ordered CdTe0.25Se0.75 in Pm-3m was studied in GGA-PBEsol (remark: doubtful: the cell and its end members may not have kept one structure), where its energy of mixing from CdTe and CdSe in the Fm-3m structure equals 28.50 meV/atom.